Calculated properties

N2 on an amorphous SiO2 surface with an Si-CH3 density of 4.1 nm⁻², molecular adsorbate, areal density 0.69 nm⁻² by RPBE-D3//r2SCAN+rVV10 (remark: not checked against measurements; one small patch, and a learned potential made the glass) → adsorption energy, defined as E(adsorbate/surface) − E(surface) − E(free adsorbate) -0.21 eV